DFT results

Ir2Rh7 (space group P-31m) was studied in DFT-HSE06, where its DOS near E_F (about ±0.2 eV) equals 0.836 states/eV per atom.
Within r2SCAN+SOC, the (001) surface of Ta4InSe4S4 (space group F-43m) (15.6 Å film) is found to have a DOS near E_F (about ±0.2 eV) of 0.377 states/eV per atom.
A (001)-cut slab of IrNiO4 (iridium nickel oxide) (thickness: approx. 10 Å, indexing: ordered cell) was studied in DFT (LDA), where its DOS near E_F (about ±0.2 eV) equals 0.728 states/eV per atom and its max. atomic spin moment m_s equals 0.001 Bohr magnetons.
A (001)-cut slab of Zr-Ta-Nb compound ZrTa8Nb2 (thickness: approx. 7 Å, indexing: ordered cell) was studied in HISS, where its DOS near E_F (about ±0.2 eV) equals 0.787 states/eV per atom.